First-principles data

[PBEsol ΔSCF on HSE06 geometries] nitrided SiO₂/4H-SiC (polar faces), Si atom (bonded to 3 O at 1.59 to 1.65 Å and 1 N at 1.72 Å; 3.5 Å from the defect's centre; 1.7 Å into the amorphous SiO2 from the interface at the Si face (0001) of 4H-SiC) at interstitial H (charge +1; 1.4 Å into the amorphous SiO2 from the interface at the Si face (0001) of 4H-SiC) in a stack (remark: atoms' shifts narrowly missed their lab check; one small model of the interface; the frozen core made Si's shifts 12% too large in test molecules): Si 2p binding energy shift with respect to the same atom without the defect = 0.45 eV, Si 2p ΔBE, initial-state part (with defect minus without, same atom) = 0.48 eV, contribution of final-state screening to the silicon 2p XPS shift compared with the same atom without the defect = -0.03 eV
[r2SCAN ΔSCF on HSE06 geometries] amorphous SiO₂ with an amorphous HfO₂ overlayer, Si atom (bonded to 4 O at 1.58 to 1.77 Å; 2.4 Å from the defect's centre; 5.3 Å into the amorphous SiO2 from the other interface) at interstitial H (charge +1; 5.7 Å into the amorphous SiO2 from the interface) in a stack (remark: atoms' shifts narrowly missed their lab check; one small model of the interface; the frozen core made Si's shifts 12% too large in test molecules): Si 2p binding energy shift with respect to the same atom without the defect = 1.64 eV
[PBEsol ΔSCF on HSE06 geometries] SiO₂/Si(001) interface, Si atom (bonded to 1 Br at 2.22 Å and 3 Si at 2.32 to 2.40 Å; bonded to the added Br; 0.9 Å into the Si from the interface) at a Si dangling bond (backed by three Si, a model of the Pb1 centre) with added Br (charge 0; at the interface) in a stack (remark: atoms' shifts narrowly missed their lab check; one small model of the interface; the frozen core made Si's shifts 12% too large in test molecules): Si 2p binding energy shift with respect to the same atom without the defect = 0.55 eV, Si 2p ΔBE, initial-state part (with defect minus without, same atom) = 0.63 eV, contribution of final-state screening to the silicon 2p XPS shift compared with the same atom without the defect = -0.08 eV